Calculated properties

With r2SCAN, we obtain for Cs3Bi3Se5S (Cm) a formation enthalpy of -0.90 eV atom⁻¹.
Calculations on BaSrGa (F-43m) with AM05 yield a formation enthalpy of -0.14 eV atom⁻¹.
With HSE06, we obtain for monoclinic Si₄GeSn₃ (Cm) a formation enthalpy of 0.15 eV atom⁻¹.
With r2SCAN+rVV10, we obtain for monoclinic MoSnPt₂Se₈ (molybdenum tin platinum selenide) (P2/m) a formation enthalpy of -0.38 eV atom⁻¹.
Calculations on tetragonal PbSiGe₆ (I4̄) with HSE06 yield a formation enthalpy of 0.11 eV atom⁻¹.
Calculations on TiRuRhIn (F-43m) with LDA yield a formation enthalpy of -0.57 eV atom⁻¹.
With PBEsol, we obtain for monoclinic LiTl₄Br₃I₂ (C2/m) a formation enthalpy of -0.94 eV atom⁻¹.
With vdW-DF, we obtain for Pt4AuCu (P4/mmm) (remark: doubtful: it includes the strain energy of another functional's geometry) a formation enthalpy of 0.04 eV atom⁻¹.
Calculations on trigonal TiSnPtSe₆ (titanium tin platinum selenide) (P312) with r2SCAN (remark: doubtful: it includes the strain energy of another functional's geometry) yield a formation enthalpy of -0.66 eV atom⁻¹.
With SOGGA11, we obtain for orthorhombic Sr-Zn-Bi compound Sr₂ZnBi₂ (Cmc2₁) a formation enthalpy of -0.79 eV atom⁻¹.
With HSE06, we obtain for BaCa2S3 (Immm) a formation enthalpy of -2.16 eV atom⁻¹.
With HSE06, we obtain for CaAg3Al2 (Cmmm) a formation enthalpy of -0.27 eV atom⁻¹.
With LDA, we obtain for tetragonal Zr-Rh-Ag compound ZrRhAg₂ (I4/mmm) a formation enthalpy of -0.39 eV atom⁻¹.
Calculations on trigonal SrLaAg₂As₂ (strontium lanthanum silver arsenide) (P3̄m1) with HSE06 yield a formation enthalpy of -0.90 eV atom⁻¹.
With PET-OMat-S (machine-learned potential), we obtain for cubic La-Ni-Bi compound LaNiBi (F4̄3m) a formation enthalpy of -0.67 eV atom⁻¹.
With PBEsol+D3, we obtain for rhombohedral SrLa₂SnO₆ (strontium lanthanum tin oxide) (R3) a formation enthalpy of -2.93 eV atom⁻¹.
Calculations on tetragonal SrAg₂GaGe (strontium silver gallium germanide) (I4mm) with HSE06 yield a formation enthalpy of -0.32 eV atom⁻¹.
With HSE06, we obtain for tetragonal Li₂Be₂PBi (P4mm) a formation enthalpy of -0.31 eV atom⁻¹.
Calculations on rhombohedral TiTa₃Zr₂N₆ (titanium tantalum zirconium nitride) (R32) with r2SCAN+SOC yield a formation enthalpy of -1.55 eV atom⁻¹.
With N12, we obtain for tetragonal RbCsZnO₂ (rubidium cesium zinc oxide) (I4mm) a formation enthalpy of -1.17 eV atom⁻¹.
Calculations on tetragonal AgLaRu₂Ge₂ (silver lanthanum ruthenium germanide) (P4mm) with PET-OMat-S (machine-learned potential) yield a formation enthalpy of -0.42 eV atom⁻¹.
With PBEsol, we obtain for tetragonal Hf₃VC₂N₂ (P4mm) a formation enthalpy of -1.22 eV atom⁻¹.
Calculations on orthorhombic Sr₂HfSe₄ (strontium hafnium selenide) (Pbam) with PET-OMat-S (machine-learned potential) yield a formation enthalpy of -1.71 eV atom⁻¹.
Calculations on B20 CoGe (P213) with LDA yield a formation enthalpy of -0.35 eV atom⁻¹.